First-principles data

[MACE-MPA-0 (machine-learned potential)] CdZnGeO4 (P2/m) (remark: without LO-TO splitting): highest Γ-point phonon frequency = 625 cm-1
[DFT-PBEsol] Lu2Ir5B4 (Fmmm) (remark: without LO-TO splitting): highest Γ-point phonon frequency = 843 cm-1
[DFT-PBEsol] TiFePd2 (I4/mmm) (remark: without LO-TO splitting): highest Γ-point phonon frequency = 241 cm-1
[optPBE-vdW] Ti2WAl (P4/mmm) (remark: without LO-TO splitting): highest Γ-point phonon frequency = 301 cm-1
[DFT-HSE06] RuVCoGa (F-43m) (remark: without LO-TO splitting): highest Γ-point phonon frequency = 236 cm-1
[HSE06+D3(BJ)] C18H12ClN3O3 (P-1), at 2 GPa (remark: doubtful: the cell isn't fully relaxed; without LO-TO splitting): highest Γ-point phonon frequency = 3326 cm-1
[SevenNet-l3i5 (machine-learned potential)] AgCuCl6 (R-3) (remark: doubtful: it relaxed to a cell whose proportions differ from the given one's by over 8%; without LO-TO splitting): highest Γ-point phonon frequency = 263 cm-1
[DFT-PBEsol] Zr4N2SbS (P-6m2) (remark: without LO-TO splitting): highest Γ-point phonon frequency = 518 cm-1
[PET-OMat-S (machine-learned potential)] Cd3HfSe2Br6 (P21/c) (remark: without LO-TO splitting): highest Γ-point phonon frequency = 228 cm-1
[EAM (force field)] Ti3Fe2Pt (P4/mmm) (remark: doubtful: it relaxed to a cell whose proportions differ from the given one's by over 8%; without LO-TO splitting): highest Γ-point phonon frequency = 259 cm-1
[DFT-PBEsol] Mg6TiO8 (Fm-3m), +2% axial strain along [001] at fixed cross-section (remark: without LO-TO splitting): highest Γ-point phonon frequency = 643 cm-1
[MACE-MPA-0 (machine-learned potential)] Ti4MnCo (Cmmm) (remark: without LO-TO splitting): highest Γ-point phonon frequency = 274 cm-1
[PET-OMat-S (machine-learned potential)] WTi2Mo2C5 (R3m) (remark: without LO-TO splitting): highest Γ-point phonon frequency = 677 cm-1
[rVV10] C16H22O8 (P-1), at 1 gigapascals (remark: doubtful: the cell isn't fully relaxed; without LO-TO splitting): highest Γ-point phonon frequency = 3090 cm-1
[HISS] HfTiPd2Ge4 (P4mm) (remark: without LO-TO splitting): highest Γ-point phonon frequency = 247 cm-1
[DFT (LDA)] LiAgSnN2 (P-4m2) (remark: without LO-TO splitting): highest Γ-point phonon frequency = 577 cm-1
[DFT-r2SCAN] alpha-Mg2V2O7 (remark: without LO-TO splitting): highest Γ-point phonon frequency = 999 cm-1
[PET-OMat-S (machine-learned potential)] CaMnAsH (P4/nmm) (remark: without LO-TO splitting): highest Γ-point phonon frequency = 990 cm-1
[MACE-MPA-0 (machine-learned potential)] InGaB2N4 (P3m1) (remark: without LO-TO splitting): highest Γ-point phonon frequency = 1065 cm-1
[DFT-HSE06] MoCu2Al (P4/mmm) (remark: without LO-TO splitting): highest Γ-point phonon frequency = 302 cm-1
[PET-OMat-S+D3(BJ) (machine-learned potential)] C6H2F4 (P21/c) (remark: doubtful: it relaxed to a cell whose proportions differ from the given one's by over 8%; without LO-TO splitting): highest Γ-point phonon frequency = 3198 cm-1
[PET-OMAD-S (machine-learned potential)] Zr6AuSn (Pm-3) (remark: without LO-TO splitting): highest Γ-point phonon frequency = 220 cm-1
[rVV10+SOC] SrGe2Te3 (P-3m1) (remark: without LO-TO splitting): highest Γ-point phonon frequency = 151 cm-1
[SevenNet-0+D3(BJ) (machine-learned potential)] MgSn3O4 (I4mm) (remark: without LO-TO splitting): highest Γ-point phonon frequency = 563 cm-1